| crystal | case | method | remark | nearest-neighbor distance of Sc [Å] |
|---|---|---|---|---|
| scandium interstitial in amorphous La$_2$O$_3$ | defect charge +3, energetically preferred site of each cell, arithmetic mean over cells | DFT-r2SCAN | this method missed its lab check; a learned potential made the glass | 1.99 |